Computed values

CaLuHfO3N [Pnma] was studied in PBE0, where its calculated band gap equals 4.8 eV.
La2NiO4 [Cmce] was studied in r2SCAN+U+rVV10, where its shear modulus equals 72 GPa and its Young's modulus equals 186 GPa.
ZnBeS2 [P41212] was studied in r²SCAN, where its volume equals 18 Å³/atom.
KZr4In3 [P-4m2] was studied in r2SCAN+rVV10, where its density equals 5.46 g/cm³, its energy above competing phases equals 150 meV/atom, its cohesive energy equals 4.31 eV/atom and its states at Fermi level equals 0.89 per eV per atom.